Calculated properties

formula	system	theory	remark	Arrhenius Ea of the reaction from the adsorbed state at 400 °C [eV]	log10 of the rate constant from the adsorbed state in s⁻¹ at 400 °C	log10 of forward reaction events per site per second at 400 °C, disregarding the reverse reaction
model of the native oxide film on cobalt, wurtzite CoO(0001) with bridging OH at a surface density of 5.7 nm⁻²	reaction MoCl5 → MoCl4* + Cl* at a full inhibitor layer of 3-hexyne (bound by hexyne + H* → C6H11*; 2.8 per nm²), less one molecule per cell,, 1.40 nm² cell, gas at 10 Pa	transition-state theory on rev-vdW-DF2//r²SCAN+rVV10	not checked against measurements; this method nearly closes the oxide's gap; with estimated vibrations	0.09	12.5	4.1